Simulation summary

WC predicts that neodymium dioxide [No. 225] (at 4 GPa) has a magnetic moment of 0.7 μB/atom.
DFT (PBE) predicts that In2GaNAs2 [No. 156] (at 1.5 GPa) has a cell volume per atom of 23 Å³ per atom.
PBE+D3 gives Cu2In2S3Se [No. 5] (-0.5% biaxial strain in the (001) plane) a cell volume per atom of 22 Å³ per atom.
DFT (PBEsol) predicts that NbN [Fm-3m] (remark: doubtful: it includes the strain energy of another functional's geometry) has an energy difference ΔE with respect to the P63/mmc phase of 150.9 meV per atom.
DFT (PBEsol) gives Ga2AlN3 [No. 156] (+2.4% uniaxial strain along [0001]) a cell volume per atom of 11 Å³ per atom.
DFT (PBEsol) predicts that Sn2Zn3As2O2 [No. 139] has a theoretical electronic band gap of 0.0 eV.
PW91 predicts that rock-salt GaN [Fm-3m] (-4.5% biaxial strain in the (001) plane, other dimensions held) has a theoretical minimum vertical band gap of 3.287 eV. As measured, unstrained GaN (wurtzite, P63mc) has a band gap of 3.44 eV (300 K).
hybrid DFT (HSE06) gives SbVS4 [No. 187] (on the lattice of SbNbS4) a highest spin magnetic moment among all atomic sites of 1.321 Bohr magnetons.
PET-OMat-S (machine-learned potential) predicts that Hf6CoNi3Si6 [No. 8] has a cell volume per atom of 15 Å³ per atom.
hybrid DFT (HSE06) predicts that ScAlN2 [No. 123] has a theoretical electronic band gap of 1.8 eV.
DFT (PBE) gives CsYTi2O6 [P4/mmm] (at 5 GPa) a cell volume per atom of 12 Å³ per atom.
PET-MAD-S 1.6 (machine-learned potential) gives InGaPAs [No. 160] a cell volume per atom of 24 Å³ per atom.
DFT (PBEsol) predicts that HfZr3O8 [Amm2] has an a-axis lattice constant of 3.579 Å, a length of lattice vector b of 7.155 Å, a unit-cell edge length c of 10.33 Å, a crystallographic density Dx of 7.285 g/cm3, a ⟨dNN⟩ of 2.071 Å and a shortest center-to-vertex distance in the Zr coordination polyhedron of 2.074 Å.
GFN1-xTB (tight binding) gives SnSi5C6 [No. 156] (-2.4% biaxial strain in the (0001) plane) a hole effective mass (harmonic mean over directions) of 1.178 m₀, an energy difference ΔE with respect to the unstrained lattice of 21.47 meV per atom and a mean in-plane normal stress in the tension-positive convention of -12.82 GPa.
DFT (LDA) gives CdHgSSe [Pmm2] a cell volume per atom of 26 Å³ per atom.
PET-OMat-S (machine-learned potential) gives Ta2W3VC6 [No. 8] a wavenumber of the lowest-lying optical phonon at the Brillouin zone centre (negative if imaginary) of 124.0 cm⁻¹.